Calculated properties

HISS predicts that substitutional Mn on the Hf site (next to 6 Au and 4 Rh) in Hf2RhAu3 [P4mm] (1 out of 8) has a density of states within about 0.4 eV of the Fermi level of 0.220 states/eV per atom, a spin polarisation near the Fermi level of 35.61 %, a net spin moment of the cell of 6.296 μB and a largest spin moment on one atom of 4.567 μB.

r²SCAN+SOC gives the Ba6Mg5Ag (100) surface [Cmmm] (9.0 Å thin film) a density of states within about 0.2 eV of the Fermi level of 1.088 states/eV per atom.

GAM gives HfTi2Se6 [P-31m] a density of states within about 0.2 eV of the Fermi level of 0.258 states/eV per atom.

HSE12s predicts that the (11-20) surface of In2S3 [R-3c] (6.6 Å film) has a calculated smallest direct gap of 1.900 eV. As measured, bulk In2S3 (β, I41/amd) has a smallest direct gap of 2.03 eV (300 K, optical).